Calculated properties

Task: estimate the r²SCAN result for substitutional Se on the O site (Se_O) in α-quartz SiO₂ (P3₂21) (total magnetic moment 1 μB for q = -1 and 0 μB for q = -2, metastable configuration at q = -2) (remark: one charge is never the lowest (negative U); it has rearranged away from the named sites; one vibration describes it poorly; one charge would lose its carrier to a band; such values missed their lab check).
Answer: Huang Rhys factor (charge -1, from the geometry of charge -2) 160, effective phonon energy (charge -1, along the -1/-2 configuration coordinate) 18 meV, effective phonon energy (charge -2, along the -1/-2 configuration coordinate) 20 meV and emission width at 0 K (hole capture at charge -2) 0.51 eV

Task: estimate the DD-r2SCAN result for substitutional Al on the Hf site adjacent to an interstitial H atom (Al_Hf–Hᵢ) in monoclinic HfO₂ (P2₁/c) (total magnetic moment 1 μB for q = -1 and 0 μB for q = -2, metastable configuration at q = -1) (remark: one charge is never the lowest (negative U); it has rearranged away from the named sites; one vibration describes it poorly; such values missed their lab check).
Answer: Huang Rhys factor (charge -1, from the geometry of charge -2) 52, effective phonon energy (charge -1, along the -1/-2 configuration coordinate) 30 meV, Huang Rhys factor (charge -2, from the geometry of charge -1) 47, effective phonon energy (charge -2, along the -1/-2 configuration coordinate) 40 meV and emission width at 0 K (electron capture at charge -1) 0.59 eV